1. the third transition state in the aqueous cleavage of the B-N bond of B(NH2)2-NHB(NH2)2 (a cluster model of boron nitride) by HF2⁻, 3 further explicit waters, etchant at 1 mol/L, associative path; at this point: H transfer: ωB97M-V/SMD//B3LYP-D4 Wiberg index of the scissile B–N bond to the leaving group 0.66, IAO partial charge of the central B 0.85 e, IAO charge on the leaving N -0.72 e
2. third transition state in the aqueous cleavage of the B-N bond of B(NH2)2-NHB(NH2)2 (a cluster model of boron nitride) by HF, 3 further explicit waters, etchant at 1 mol/L, associative path; at this point: H transfer: ωB97M-V/SMD//B3LYP-D4 Wiberg index of the scissile B–N bond to the leaving group 0.64, IAO partial charge of the central B 0.86 e, IAO charge on the leaving N -0.71 e